Calculated properties

## zinc-blende InP, Mg_{In}, charge state -1, free-carrier scattering neglected, defect concentration 1 × 10²⁰ cm⁻³
r²SCAN + T-matrix and Boltzmann transport results
remark: this method missed its lab check on dopants that give free carriers; the defect's scattering is probably a little low; the change in the bonds probably reaches beyond the atoms calculated
lattice thermal conductivity at 300 K (with only the defect's force-constant change): 47.3 W/(m K)

## adsorbed SiF4 on Ru(0001)
RPBE//rev-vdW-DF2 results
remark: the same calculation in rev-vdW-DF2 missed its lab check
adsorption energy (negative if bound): 0.13 eV
formation energy (against HF(g), SiH4(g) and H2(g)): -4.50 eV